DFT results

[rev-vdW-DF2] Si₃H₈ on Si-terminated TaSi₂(101̄2) with 7.9 Cl atoms per nm² preadsorbed, periodic surface cell of 1.53 square nanometres (remark: the surface itself rearranges; the layer rearranges into a lower form than its reference; an adsorbed state may be short-lived; it may split as it lands; may include a further rebuilding of the surface): longest intra-adsorbate Si-H bond length = 1.50 angstrom, internal Si-Si bond length of the adsorbate = 2.35 angstrom